Simulation summary

Compound	Symmetry	System	Functional	Remark	Result
aqueous cleavage of the Si-O bond of Si(CH2NH2)(OH)2-OSiH3 (a cluster model of a low-k film or a silane's monolayer) by F⁻	-	extra explicit waters: 3, etchant: 1 M, mechanism: associative, path: alternative to the lowest found	ωB97M-V/C-PCM//B3LYP-D4	this method missed its lab check	overall free-energy barrier ΔG‡ (25 °C, largest climb from the reactants or any earlier minimum) 49.1 kJ mol⁻¹
CoSi	P213	randomly placed Co vacancies, 6.2 per 100 lattice sites, or 12% of the Co sites	DFT (PBEsol)	-	typical nearest-neighbour Co–Co separation 2.67 Å; typical nearest-neighbor distance from Co to Si 2.27 Å; typical nearest-neighbour Si–Si separation 2.66 Å